DFT results

r2SCAN meta-GGA predicts that Tb2SiO4Se (space group Pbcm) (at 300 K) has a κ_lat (a axis) of 2.5 W m-1 K-1, a b-direction phonon thermal conductivity k_ph of 3.9 W m-1 K-1 and a κ_L along c of 2.2 W m-1 K-1.